Calculated properties

compound, symmetry, case, functional, remark, result
MgWSe4, P2/c, -, GGA-PBEsol, -, heat of formation -0.4 eV atom⁻¹
ordered Ta0.5Nb0.5P, Pc, "neutral Nb monovacancy (V_{Nb}) (site 2 of 2), 32 atoms per supercell", HSE06, -, computed energy gap between occupied and unoccupied states 0.000 eV
Sr2Pt4NiSi3, P-4m2, "neutral Si monovacancy (V_{Si}) (5-fold site), 30-atom cell, chemical potentials of the pure elements", HSE06, doubtful: it includes the strain energy of another functional's geometry, E_f 1.6 eV
Sn3TeSe3, P2_1/m, "(100) facet, 8.8 Å thick layer", HSE06, -, average DOS within approximately ±0.2 eV of the Fermi level 0.257 states/eV per atom
ZrTa3C4, Pmmm, "neutral Ta monovacancy (V_{Ta}) (site 2 of 2), 32-atom cell, chemical potentials of the pure elements", SevenNet-l3i5 (machine-learned potential), -, E_f 4.9 eV
TiPdTe4, P-3m1, "Co-on-Pd substitution (Co_{Pd}), site fraction 1/4", r²SCAN+rVV10, -, lattice parameter a 3.892 Å; c lattice constant 11.96 Å; average bond length at the dopant site (6 nearest neighbors) 2.539 Å; per-atom volume change ΔV/V_0 -1.342 %
Pd4Te, P-42_1c, "(110) facet, 3.8 Å thick layer", HSE06, -, computed band gap E_g 0.0 eV
In4NAs2Bi, Cm, -, r²SCAN, -, average DOS within approximately ±0.4 eV of the Fermi level 0.162 states/eV per atom